Simulation summary

r²SCAN run on Sn3Sb4 (R-3m) (remark: on (0001)) finished: U_PZC from r2SCAN = -0.45 V, C_dl (r2SCAN) = 14.8 μF/cm²